Computed values

substitutional chlorine impurity (Cl_O) in amorphous InGaZnO4 prepared by melt quenching at 3 K/ps, Fermi level at the conduction-band minimum, relative to ½Cl2 and ½O2 by r²SCAN (remark: a learned potential made the glass; not checked against measurements) -> root-mean-square deviation of the formation energy from its site average, charge +1 0.65 eV
N occupying the oxygen site in amorphous 3:2:1 In-Ga-Zn oxide, Fermi level at the conduction-band minimum, relative to ½N2 and ½O2 by r²SCAN (remark: a learned potential made the glass; not checked against measurements, and a related check on crystals missed) -> root-mean-square deviation of the formation energy from its site average, charge +1 0.46 eV, root-mean-square deviation of the formation energy from its site average, charge -1 0.32 eV
interstitial Cl in amorphous In-Zn oxide (In:Zn = 2:1), Fermi level at the conduction band minimum, against ½Cl2 by HSE06 (relaxed in HSE06) (remark: a learned potential made the glass; not checked against measurements) -> root-mean-square deviation of the formation energy from its site average, charge -1 0.35 eV
V_O in a-In-Zn-O (In:Zn = 1:2), E_F = E_CBM, μ = ½E(O2) by DD-PBE0 (remark: a learned potential made the glass; not checked against measurements; some of its traps are shallow in r2SCAN, and may ionise in a larger cell) -> root-mean-square deviation of the formation energy from its site average, charge 0 0.34 eV
an O vacancy holding one H in amorphous Ga-Zn oxide (Ga:Zn = 1:2), Fermi level at the conduction band minimum, against ½O2 and ½H2 by HSE06 (remark: a learned potential made the glass; not checked against measurements) -> root-mean-square deviation of the formation energy from its site average, charge +1 0.34 eV
a-In-Ga-Zn-O (In:Ga:Zn = 4:2:3) containing an Cl_i defect, E_F = E_CBM, μ = ½E(Cl2) by r²SCAN (remark: a learned potential made the glass; not checked against measurements) -> root-mean-square deviation of the formation energy from its site average, charge -1 0.52 eV
interstitial F in amorphous Ga-Zn oxide (Ga:Zn = 1:5), Fermi level at the conduction band minimum, against ½F2 by DD-PBE0 (remark: a learned potential made the glass; not checked against measurements) -> root-mean-square deviation of the formation energy from its site average, charge -1 0.25 eV
F on O's site in amorphous In-Ga-Zn oxide (In:Ga:Zn = 10:1:1), Fermi level at the conduction band minimum, against ½F2 and ½O2 by HSE06 (relaxed in HSE06) (remark: a learned potential made the glass; not checked against measurements; the sites that gave a value needn't be typical; some sites trap no further electrons; some of its traps are shallow in r2SCAN, and may ionise in a larger cell) -> root-mean-square deviation of the formation energy from its site average, charge -1 0.95 eV
a-In-Ga-Zn-O (In:Ga:Zn = 3:1:1) containing an H_i defect, E_F = E_CBM, μ = ½E(H2) by r²SCAN (remark: a learned potential made the glass; not checked against measurements; some of its traps are shallow in r2SCAN, and may ionise in a larger cell) -> root-mean-square deviation of the formation energy from its site average, charge -1 0.34 eV
interstitial H in amorphous In-Zn-O with an In/Zn atomic ratio of 1/1, E_F = E_CBM, μ = ½E(H2) by HISS (remark: a learned potential made the glass; not checked against measurements; some of its traps are shallow in r2SCAN, and may ionise in a larger cell) -> root-mean-square deviation of the formation energy from its site average, charge -1 0.56 eV, width (standard deviation) of the distribution of formation energies over sites for charge -1 (hydride centers only at -1) 0.40 eV